DFT results

Calculations on Li6PSbTe8 in Amm2 with r2SCAN yield a theoretical density of 4.275 g cm⁻³, an average nearest-neighbour interatomic distance of 2.701 Å, a unit cell dimension a of 11.28 Å, a b-axis lattice constant of 12.09 Å, a length of lattice vector c of 6.925 Å and an average first-shell bond length around the Li site of 3.713 Å.
With PBEsol, we obtain for HfZr2TiN4 in Cmme a theoretical density of 8.674 g cm⁻³, an average nearest-neighbour interatomic distance of 2.207 Å, a unit cell dimension a of 6.319 Å, a b-axis lattice constant of 8.933 Å and a length of lattice vector c of 6.305 Å.
Calculations on Ga2InLuO6 in P-3m1 with PBEsol yield a theoretical density of 7.490 g cm⁻³, an average nearest-neighbour interatomic distance of 1.988 Å, a unit cell dimension a of 3.372 Å, a length of lattice vector c of 11.82 Å and an average Lu-site bond length (6 nearest neighbors) of 2.193 Å.
With PBEsol, we obtain for Ti in Fm-3m a theoretical density of 4.770 g cm⁻³, an average nearest-neighbour interatomic distance of 2.867 Å, a unit cell dimension a of 4.055 Å and an average Ti-site bond length (12 nearest neighbors) of 2.867 Å. Measurements on Ti (P63/mmc) find a density of 4.5 g/cm³ (298 K). Measurements on Ti (fcc, Fm-3m) find a = 4.02 Å (film, nanostructure, nanocrystalline, initial growth stage, ion-beam sputtered).
Calculations on BIn2N3 in P3m1 with PBEsol yield a theoretical density of 6.385 g cm⁻³, an average nearest-neighbour interatomic distance of 1.852 Å, a unit cell dimension a of 3.241 Å, a length of lattice vector c of 8.074 Å and an average In-site bond length (4 nearest neighbors) of 2.100 Å.
Calculations on ZrS2 in Fm-3m with PBEsol yield a theoretical density of 4.351 g cm⁻³, an average nearest-neighbour interatomic distance of 2.680 Å, a unit cell dimension a of 6.190 Å and a minimum distance from Zr to any other atom of 2.680 Å. Measurements on ZrS2 (hexagonal, P-3m1) find a density of 3.82 g/cm³ (298 K).
With PBE, we obtain for O4TaV in P-4m2 a theoretical density of 8.006 g cm⁻³, an average nearest-neighbour interatomic distance of 1.994 Å, a unit cell dimension a of 3.463 Å, a length of lattice vector c of 5.116 Å and an average V-site bond length (4 nearest neighbors) of 2.014 Å.
Calculations on CN2Zr3 in C2/m (C2/m configuration, 56% heteroatomic pairs) with r2SCAN yield a theoretical density of 6.999 g cm⁻³, an average nearest-neighbour interatomic distance of 2.301 Å, a unit cell dimension a of 10.36 Å, a b-axis lattice constant of 4.626 Å, a length of lattice vector c of 6.551 Å and a lattice parameter β (conventional cell) of 108.4 degrees.
With PBEsol, we obtain for RbNbSe3 in Amm2 a theoretical density of 5.080 g cm⁻³, an average nearest-neighbour interatomic distance of 2.627 Å, a unit cell dimension a of 4.827 Å, a b-axis lattice constant of 7.281 Å, a length of lattice vector c of 7.724 Å and an average first-shell bond length around the Se site of 2.460 Å.
With PBEsol, we obtain for CaCd2S3 in Cmmm a theoretical density of 4.237 g cm⁻³, an average nearest-neighbour interatomic distance of 2.580 Å, a unit cell dimension a of 5.146 Å, a b-axis lattice constant of 14.56 Å, a length of lattice vector c of 3.777 Å and an average Ca-site bond length (8 nearest neighbors) of 3.070 Å.
With PBEsol, we obtain for C2TaZr in P3m1 a theoretical density of 10.44 g cm⁻³, an average nearest-neighbour interatomic distance of 2.258 Å, a unit cell dimension a of 3.214 Å and a length of lattice vector c of 15.80 Å.
With r2SCAN, we obtain for Mg3Zn4O7 in Cm (Cm order with 52% unlike pairs) a theoretical density of 4.476 g cm⁻³, an average nearest-neighbour interatomic distance of 1.967 Å, a unit cell dimension a of 13.96 Å, a b-axis lattice constant of 3.235 Å, a length of lattice vector c of 7.885 Å and a lattice parameter β (conventional cell) of 111.6 degrees.
With r2SCAN, we obtain for Ti2Al3C4 in P63/mmc a theoretical density of 3.859 g cm⁻³, an average nearest-neighbour interatomic distance of 2.040 Å, a unit cell dimension a of 3.242 Å, a length of lattice vector c of 21.25 Å and an average Ti-site bond length (6 nearest neighbors) of 2.277 Å.
Calculations on RhTe in P63mc with PBEsol yield a theoretical density of 8.487 g cm⁻³, an average nearest-neighbour interatomic distance of 2.511 Å, a unit cell dimension a of 3.572 Å, a length of lattice vector c of 8.163 Å and a minimum distance from Rh to any other atom of 2.511 Å.
With rev-vdW-DF2, we obtain for Mo3Se8Sn in Pmm2 a theoretical density of 6.538 g cm⁻³, an average nearest-neighbour interatomic distance of 2.567 Å, a unit cell dimension a of 3.367 Å, a b-axis lattice constant of 12.78 Å, a length of lattice vector c of 6.127 Å and an average Se-site bond length (3 nearest neighbors) of 2.604 Å.
With PBEsol, we obtain for Al2Co in P-3m1 a theoretical density of 4.671 g cm⁻³, an average nearest-neighbour interatomic distance of 2.434 Å, a unit cell dimension a of 2.761 Å, a length of lattice vector c of 6.081 Å and an average Co-site bond length (6 nearest neighbors) of 2.434 Å.